Computed values

| formula | symmetry | functional | remark | result |
|---|---|---|---|---|
| NiAlF5 | Immm | r2SCAN+U | - | distance to the next valence band of its spin 0.06 eV |
| Pd11V | Cmmm | r²SCAN | - | elastic constant (C11) 220 GPa; elastic constant (C12) 162 GPa; elastic constant (C13) 160 GPa; elastic constant (C22) 226 GPa; elastic constant (C23) 162 GPa; elastic constant (C33) 228 GPa |
| InOY3 | P-1 | r2SCAN+rVV10 | - | formation energy -1.54 eV/atom |
| CrGeNbO6 | P42nm | r2SCAN+U | - | magnetic moment 0.00 μB/atom |
| Ca3Fe2O6 | I4/mmm | r2SCAN+U | - | magnetic moment 0.00 μB/atom |
| ErPS | Pnma | r²SCAN | - | formation energy -1.80 eV/atom |
| CGaTi3 | C2/m | r²SCAN | - | mean Bader basin volume (Ti) 12.1 Å³; mean Bader basin volume (Ga) 21.5 Å³; mean Bader basin volume (C) 13.4 Å³ |
| Nb3ReTa4 | P4/mmm | r²SCAN | - | field gradient Vzz (Re) -12.6 ×10²¹ V/m²; field gradient's asymmetry (Re) 0.00; quadrupole coupling size (Re) 590 MHz; highest NQR line (Re) 177 MHz |
| CaMg3Zn8 | R3m | r²SCAN | - | wavelength (dip in reflectance) 620 nm; reflectance (dip in reflectance) 74 % |
| AlGaV3 | C2/m | r²SCAN | metallic, and in good metals electrons carry most of the heat | bulk over shear modulus 1.49; longitudinal sound speed 6.24 km/s; transverse sound speed 3.71 km/s; mean sound speed 4.11 km/s; Debye temperature 503 K; minimum lattice thermal conductivity 1.3 W/(m K) |
| Cu15Nb2S20Ta3 | P-42m | r²SCAN | - | bulk modulus 43 GPa |
| GdTc2P2 | I4/mmm | r²SCAN | - | interband ε2 (0.5 eV) 32; interband ε2 (0.75 eV) 31; interband ε2 (1 eV) 24; interband ε2 (1.25 eV) 18; interband ε2 (1.5 eV) 11; interband ε2 (2 eV) 14 |
| Br6CsLaRb2 | P21/c | r2SCAN+rVV10 shifted to the HSE06 gap | - | onset of direct absorption at 1 per μm 5.81 eV; computed onset above band gap 0.10 eV; onset of direct absorption at 10 per μm 5.90 eV; direct absorption at 589 nm 0.00 per μm; efficiency of an ideal solar cell 0.5 μm thick by direct absorption 0.0 % |
| Ba3CeNp2O9 | P-3m1 | r²SCAN | - | sizes of spin moments (with spin-orbit coupling, Np) 2.37 μB |
| CuIrNi4 | C2/m | r²SCAN | - | bulk modulus 227 GPa |
| C4I2K2N4Pt | P21/c | r²SCAN | - | mean Bader basin volume (K) 21.7 Å³; mean Bader basin volume (Pt) 15.7 Å³; mean Bader basin volume (C) 10.4 Å³; mean Bader basin volume (N) 22.6 Å³; mean Bader basin volume (I) 47.7 Å³ |
| Cl7KPu2 | Cmmm | r2SCAN+rVV10 | - | distance to the next valence band of its spin 0.00 eV |
| NbON (niobium oxynitride) | C2/m | r²SCAN | - | mean Bader basin volume (Nb) 9.7 Å³; mean Bader basin volume (O) 15.4 Å³; mean Bader basin volume (N) 14.5 Å³ |
| Cu3Pt2Zn6 | P1 | r²SCAN | - | colour CIELAB (L*) 84; colour CIELAB (a*) 4; colour CIELAB (b*) 10; colour CIELAB (C*) 11 |
| NbPdSe5 | Cmcm | r2SCAN+rVV10 | - | field gradient Vzz (Nb) -3.49 ×10²¹ V/m²; field gradient's asymmetry (Nb) 0.39; quadrupole coupling size (Nb) 27.0 MHz; highest NQR line (Nb) 4.45 MHz |
| As2Co7O12 | Imma | r2SCAN+U | - | distance to the next valence band of its spin 0.05 eV |
| AlKP2Rb2 | Ibam | r2SCAN+rVV10 | - | formation energy -0.63 eV/atom |
| AuIn2La | I4/mmm | r²SCAN | - | resistivity times mean free path along worst axis 24.0 ×10⁻¹⁶ Ω m² |
| AsBaBiNi | P4/nmm | r2SCAN+rVV10 | - | electrons per atom (filled shells, Ba 5p) 6.0; band centre from the Fermi level (filled shells, Ba 5p) -13.68 eV; electrons per atom (filled shells, Ni 3d) 8.9; band centre from the Fermi level (filled shells, Ni 3d) -1.89 eV; electrons per atom (filled shells, Bi 6s) 1.8; band centre from the Fermi level (filled shells, Bi 6s) -10.65 eV |
| Ag4As2Sr | R-3m | r²SCAN | - | plasma frequency 1.35 eV; rms Fermi velocity 4.25 ×10⁵ m/s; resistivity times mean free path 121 ×10⁻¹⁶ Ω m²; lowest plasma frequency 1.34 eV; highest plasma frequency 1.36 eV; resistivity times mean free path along best axis 112 ×10⁻¹⁶ Ω m² |
| AlMnNiRu | F-43m | r²SCAN | - | electrons per atom (filled shells, Mn 3d) 5.6; band centre from the Fermi level (filled shells, Mn 3d) -2.56 eV; electrons per atom (filled shells, Ni 3d) 8.8; band centre from the Fermi level (filled shells, Ni 3d) -2.24 eV; electrons per atom (filled shells, Ru 4d) 7.7; band centre from the Fermi level (filled shells, Ru 4d) -2.45 eV |
| Cu7Pt4 | P1 | r²SCAN | - | nearest neighbours (Cu–Cu) 2.55 Å; nearest neighbours (Pt–Cu) 2.56 Å |
| MnFe2Pt9 | P4/mmm | r²SCAN | metallic, and in good metals electrons carry most of the heat | bulk over shear modulus 2.59; longitudinal sound speed 4.50 km/s; transverse sound speed 2.27 km/s; mean sound speed 2.55 km/s; Debye temperature 309 K; minimum lattice thermal conductivity 0.84 W/(m K) |
| BiCl6CsMn | P312 | r2SCAN+U+rVV10 | - | volume 34.2 Å³/atom |
| InTe8Ti4 | R3m | r2SCAN+rVV10 | - | electron density of states mass 0.81 m_e; effective density of conduction states at 300 K 1.8e+19 per cm³; distance to the next conduction band of its spin 0.13 eV; hole mass 18 m_e; hole density of states mass 17 m_e; effective density of valence states at 300 K 1.7e+21 per cm³ |
| AlCCrY2 | P4/mmm | r²SCAN | - | computed band gap 0.00 eV |
| Ag6Zn2Ga | C2/c | r²SCAN | - | formation energy 0.02 eV/atom |